DFT results

[Rh(C2H8N2)(H2O)4]³⁺(aq), octahedral, singlet, ligand bound by 2 amine N; ligand, in any protonation state: ethylenediamine by ωB97M-V/SMD//B3LYP-D4 with no outer waters -> IAO-derived charge on the rhodium atom 1.31 e, intrinsic atomic orbital charge on the ethylenediamine ligand 0.81 e, mean IAO partial charge on the H₂O ligands 0.22 e, IAO charge on the most positive H 0.454 e